DFT results

atomic N adsorbed on bare rutile SnO2(110), coverage 0.78 per nm²
functional: RPBE-D3//r²SCAN+rVV10
remark: not checked against measurements; the gap nearly closes, so it's sensitive to the cell and method; depends on the slab's thickness; at best metastable, as a reacted form is lower in r2SCAN+rVV10
Ead (negative values indicate attraction to the surface): -1.90 eV
adsorption energy referenced to half a gas-phase N₂ molecule: 3.16 eV

SiH2(NHtBu)2 adsorbed on bare α-quartz SiO2(0001), closed by siloxane bridges, coverage 0.70 per nm², intact
functional: ωB97M-V//r²SCAN+rVV10
remark: not checked against measurements
Ead (negative values indicate attraction to the surface): -0.65 eV

tricarbonyl(2,3-dimethylbutadiene)ruthenium adsorbed on Ru(0001), with a quarter layer of O in hcp hollows (2×2), molecular adsorption, coverage 0.99 nm⁻²
functional: r²SCAN+rVV10
remark: not checked against measurements; at best metastable, as a reacted form is lower in r2SCAN+rVV10
Ead (negative values indicate attraction to the surface): -3.73 eV

H2O2 adsorbed on TiN(111), with a full layer of O in the places of the next N, coverage 1.08 per nm², intact
functional: RPBE
remark: not checked against measurements; an idealized termination; at best metastable, as a reacted form is lower in r2SCAN+rVV10
Ead (negative values indicate attraction to the surface): -0.04 eV

SiH₂(CH₃)₂ adsorbed on the Ni(111) surface
functional: RPBE//rev-vdW-DF2
remark: the same calculation in rev-vdW-DF2 missed its lab check; some starts fell apart, so it may be short-lived
adsorption energy, with more negative values meaning stronger binding: 0.21 eV
E_form (ref. CH₄(g), SiH₄(g), H₂(g)): 0.86 eV

Al(N(CH₃)₂)(C₂H₅)₂ adsorbate on Al₃Ti(110) with Al termination
functional: optB88-vdW//rev-vdW-DF2
remark: the same calculation in rev-vdW-DF2 missed its lab check; some starts fell apart, so it may be short-lived
adsorption energy, with more negative values meaning stronger binding: -1.90 eV
E_f (vs. Al(s), CH₄(g), NH₃(g), H₂(g)): 2.31 eV

thiophene adsorbed on bare monoclinic WO3(001), molecular adsorption, coverage 0.92 nm⁻²
functional: HSE06-D3//r²SCAN+rVV10
remark: not checked against measurements
Ead (negative values indicate attraction to the surface): -0.88 eV

Si₃H₈(ads) on TaSi₂(101̄2) with Si termination
functional: RPBE//rev-vdW-DF2
remark: the same calculation in rev-vdW-DF2 missed its lab check; some starts fell apart, so it may be short-lived
adsorption energy, with more negative values meaning stronger binding: -0.08 eV
energy of formation from SiH₄(g) and H₂(g): 0.12 eV

C2H4 adsorbed on Ir(111) precovered with 7.8 CH per nm², 1.03 nm² cell
functional: rev-vdW-DF2
remark: this method missed its lab check on clean surfaces
adsorption energy, with more negative values meaning stronger binding: -1.01 eV
shift in adsorption energy vs. the clean surface (positive if weaker): 0.38 eV

Ta(OEt)5 adsorbed on hydroxylated α-Al2O3(0001), with 15.3 bridging OH per nm², molecular adsorption, coverage 0.73 nm⁻²
functional: r²SCAN+rVV10
remark: not checked against measurements; counts from the monomer, though the vapour can be largely dimers
Ead (negative values indicate attraction to the surface): -2.05 eV

EtCpH adsorbed on Ni/Si-terminated NiSi(111), EtCpH: 1-ethylcyclopentadiene
functional: RPBE//rev-vdW-DF2
remark: the same calculation in rev-vdW-DF2 missed its lab check
adsorption energy, with more negative values meaning stronger binding: -0.58 eV
energy of formation from CH₄(g) and H₂(g): 7.37 eV

MoCl5 adsorbed on Mo(110) precovered with 10.7 H per nm², 1.12 nm² cell
functional: r²SCAN+rVV10//rev-vdW-DF2
remark: the same calculation in rev-vdW-DF2 missed its lab check on clean surfaces; the layer rearranges into a higher form than its reference, and a lower one may exist; an adsorbed state may be short-lived; it may split as it lands; a ligand has nearly left the adsorbed molecule
adsorption energy, with more negative values meaning stronger binding: -5.20 eV
shift in adsorption energy vs. the clean surface (positive if weaker): 1.75 eV

AlMe2(OiPr) adsorbed on hydroxylated monoclinic HfO2(-111), with 2.3 terminal OH, 2.3 bridging OH and 2.3 H2O per nm², coverage 0.76 per nm², intact
functional: HSE06-D3//r²SCAN+rVV10
remark: not checked against measurements; counts from the monomer, though the vapour can be largely dimers
Ead (negative values indicate attraction to the surface): -2.40 eV

Ti(N(CH3)2)4 adsorbed on Si/Ti-terminated C54-TiSi2(131) (axes a < b < c)
functional: rev-vdW-DF2
remark: this method missed its lab check; some starts fell apart, so it may be short-lived
adsorption energy, with more negative values meaning stronger binding: -2.84 eV
E_f (vs. Ti(s), CH₄(g), NH₃(g), H₂(g)): 2.97 eV

InCl3 adsorbed on fluorinated bixbyite In2O3(111), with 10.1 F per nm², coverage 0.56 per nm², intact
functional: HSE06-D3//r²SCAN+rVV10
remark: not checked against measurements; one of several forms of this termination; counts from the monomer, though the vapour can be largely dimers; a bond of the surface opens
Ead (negative values indicate attraction to the surface): -2.43 eV

Hacac adsorbed on Al/Sc-terminated Al3Sc(111), Hacac: acetylacetone (enol)
functional: r²SCAN+rVV10//rev-vdW-DF2
remark: the same calculation in rev-vdW-DF2 missed its lab check
adsorption energy, with more negative values meaning stronger binding: -1.78 eV
E_form (ref. CH₄(g), H₂O(g), H₂(g)): 4.24 eV

HNEt2 adsorbed on Si(100)-(2×1), with one H on each dimer atom, coverage 0.85 per nm², intact
functional: r²SCAN+rVV10
remark: not checked against measurements
Ead (negative values indicate attraction to the surface): -0.35 eV

adsorbed AlCl₃ on β-Ga₂O₃(010) after fluorination to 2.9 terminal plus 8.7 bridging F per nm², molecular adsorption, coverage 0.73 nm⁻²
functional: ωB97M-V//r²SCAN+rVV10
remark: not checked against measurements; counts from the monomer, though the vapour can be largely dimers; the surface is metastable, as it has a lower form
Ead (negative values indicate attraction to the surface): -2.47 eV

atomic Cl adsorbed on fluorinated rutile GeO2(110), with 5.6 terminal F and 5.6 bridging F per nm², θ = 0.93 nm⁻²
functional: HSE06-D3//r²SCAN+rVV10
remark: not checked against measurements; depends on the slab's thickness
Ead (negative values indicate attraction to the surface): -0.18 eV
adsorption energy referenced to half a gas-phase Cl₂ molecule: 1.14 eV

GaMe3 adsorbed on bare In0.5Ga0.5As(110), coverage 0.69 per nm², intact
functional: HSE06-D3//r²SCAN+rVV10
remark: the same calculation in r2SCAN+rVV10 missed its lab check; the alloy is an ordered stand-in; at best metastable, as a reacted form is lower in r2SCAN+rVV10
Ead (negative values indicate attraction to the surface): -1.20 eV

MeOH adsorbed on 4H-SiC(0001), with one H on each top Si atom, coverage 1.02 per nm², intact
functional: HSE06-D3//r²SCAN+rVV10
remark: not checked against measurements
Ead (negative values indicate attraction to the surface): -0.20 eV

hexafluorobutadiene adsorbed on Ge(100)-(2×1), with one H on each dimer atom, coverage 0.78 per nm², intact
functional: rev-vdW-DF2//r²SCAN+rVV10
remark: not checked against measurements; at best metastable, as a reacted form is lower in r2SCAN+rVV10
Ead (negative values indicate attraction to the surface): -0.27 eV

NMe3 adsorbed on bare cubic TaN(100), distorted, molecular adsorption, coverage 0.65 nm⁻²
functional: r²SCAN+rVV10
remark: this method missed its lab check; the thin slab distorts; the surface is metastable, as it has a lower form
Ead (negative values indicate attraction to the surface): -1.44 eV

aniline adsorbed on Si0.5Ge0.5(100)-(2×1), with one Cl on each dimer atom, molecular adsorption, coverage 0.82 nm⁻²
functional: RPBE-D3//r²SCAN+rVV10
remark: not checked against measurements; one random arrangement of the alloy
Ead (negative values indicate attraction to the surface): -0.25 eV

HfCp2Me2 adsorbed on β-Si3N4(0001) with 6.0 NH2 and 6.0 NH per nm², molecular adsorption, coverage 0.67 nm⁻²
functional: rev-vdW-DF2//r²SCAN+rVV10
remark: not checked against measurements
Ead (negative values indicate attraction to the surface): -0.58 eV

MoCl₅/hydroxylated m-ZrO₂(1̄11), bridging OH density 4.5 nm⁻², molecular adsorption, coverage 0.75 nm⁻²
functional: RPBE-D3//r²SCAN+rVV10
remark: not checked against measurements; a bond of the surface opens
Ead (negative values indicate attraction to the surface): -2.87 eV

Hf(NMe2)4 adsorbed on a free monolayer of MoS2, coverage 0.72 per nm², intact
functional: RPA@PBEsol//r²SCAN+rVV10
remark: not checked against measurements
Ead (negative values indicate attraction to the surface): -0.44 eV

aniline adsorbed on bare α-MoO3(010), molecular adsorption, coverage 0.77 nm⁻²
functional: RPBE-D3//r²SCAN+rVV10
remark: the gap nearly closes, so it's sensitive to the cell and method
Ead (negative values indicate attraction to the surface): -0.71 eV

methanol/Al(111) adsorption system with a clean substrate surface, molecular adsorption, coverage 0.91 nm⁻²
functional: vdW-DF2
remark: the same calculation in r2SCAN+rVV10 missed its lab check
Ead (negative values indicate attraction to the surface): -0.37 eV

CH₂ adsorbed at the bare (110) facet of NiAl, molecular adsorption, coverage 1.08 nm⁻²
functional: rev-vdW-DF2
remark: the same calculation in r2SCAN+rVV10 missed its lab check
Ead (negative values indicate attraction to the surface): -3.61 eV

RuO₄ adsorbed on Al-terminated RuAl(100) precovered with 22.3 Ru per nm², in-plane cell area 1.07 nm²
functional: r²SCAN+rVV10//rev-vdW-DF2
remark: the same calculation in rev-vdW-DF2 missed its lab check on clean surfaces; the program warned about an electronic state; it may split as it lands; the layer is metastable
adsorption energy, with more negative values meaning stronger binding: -9.05 eV

CO adsorbed on Co/Si-terminated CoSi(100) precovered with 3.8 CO per nm², 1.56 nm² cell
functional: RPBE//rev-vdW-DF2
remark: the same calculation in rev-vdW-DF2 missed its lab check on clean surfaces
adsorption energy, with more negative values meaning stronger binding: -1.69 eV